Simulation summary

| compound | system | method | remark | ¹³⁹La isotropic hyperfine coupling constant [MHz] | b(¹³⁹La) (A∥ = a<sub>iso</sub> + 2b) [MHz] |
|---|---|---|---|---|---|
| hexagonal lanthana | pair made of H at an interstitial site and an Al-for-La substitution, charge 0, spin 1/2, about C1 symmetry, nucleus: La with 7 O at 2.33 to 2.75 Å, 3.86 Å from the atom with the most spin | DD-PBE0 on HSE06 geometries | this charge is never the stable one; the cell is far too small for this state; the isotropic part lacks core polarization | 23.4 | -0.36 |